Simulation summary

BiNbO4 (bismuth niobium oxide) (Cmc21), uniaxial [010] strain of +0.75% by HISS → calculated band gap 4.32 eV; vs experiment: unstrained BiNbO4 (phase not stated): band gap 3.5 eV
ordered WSi0.5Ge0.5 (P2/m) by PET-OMAD-S (machine-learned potential) → lowest ω_opt(Γ) (< 0 if imaginary) -124.6 cm⁻¹
CdMg3Se2STe (Cm) by DFT-PBEsol → Debye temperature ΘD from the average sound velocity 217.5 K
Sn4SSeTe2 (Pmm2), on the lattice of Pb4SSeTe2 by DFT-r2SCAN → mean nearest-neighbour distance 2.924 Å, average distance from the Sn site to its 6 nearest neighbors 3.174 Å